DFT results

Compound; Space group; System; Functional; Remark; Result; measured
Sr2ZnO2Br2; C2/m; -; r2SCAN; -; "lowest zone-center optical phonon frequency (negative if imaginary) 61.15 cm-1; direction-averaged optical dielectric constant 3.500; directionally averaged long-wavelength refractive index 1.871"; -
NbMoCu; P4/nmm; -; PBEsol; -; lowest zone-center optical phonon frequency (negative if imaginary) 96.84 cm-1; -
BeCdZn2S4; R3m; -3% biaxial strain in the (0001) plane; PBEsol; -; εs 9; -
HfTi4VN6; P3m1; -; r2SCAN; -; volume 10 Å3/atom; -
zinc blende magnesium telluride; -; uniaxially strained by +1% along [001]; r2SCAN; without LO-TO splitting; highest Γ-point phonon frequency 239 cm-1; unstrained MgTe (phase not stated): zone-centre TO phonon 235 cm⁻¹ (300 K, Raman spectroscopy)
Co3Si; Pm-3m; under biaxial strain of +0.75% in the (111) plane; SevenNet-l3i5 (machine-learned potential); without LO-TO splitting; highest Γ-point phonon frequency 292 cm-1; -
Ti4LiCu; Cmmm; -; PBEsol; -; formation enthalpy 0.0 eV per atom; -
monoclinic arsenic telluride; -; -; SevenNet-0+D3(BJ) (machine-learned potential); -; formation enthalpy 0.0 eV per atom; formation enthalpy -37.7 kJ/mol (monoclinic, 298.15 K)
Y4C2SSe; P-6m2; -; PBEsol; -; "volumetric mass density 5.327 g/cm³; mean nearest-neighbour distance 2.599 angstrom; unit-cell edge length a 3.694 angstrom; c 12.95 angstrom; mean distance d_avg of the 3 nearest atoms from the Y site 2.512 angstrom"; -
V4GaGe; P4/mmm; -; vdW-DF-cx; -; near-Fermi-level density of states (DOS, window half-width ≈ 0.2 eV) 0.781 states/eV per atom; -
Cd4ZnS4Se; R3m; -; PET-OMat-S (machine-learned potential); -; "isotropic shear modulus μ (Hill approximation) 19.09 GPa; Hill-averaged Young's modulus 51.19 GPa; single-crystal elastic constant C11 84.00 GPa; single-crystal elastic constant C12 40.16 GPa; single-crystal elastic constant C13 35.37 GPa; single-crystal elastic constant C33 91.73 GPa"; -
Co2NiAl; P4/mmm; -; HSE06; -; "near-Fermi-level density of states (DOS, window half-width ≈ 0.2 eV) 0.267 states/eV per atom; electron spin polarization in an energy window around EF 2.38 %; largest single-site spin moment (m_max) 1.990 Bohr magnetons"; -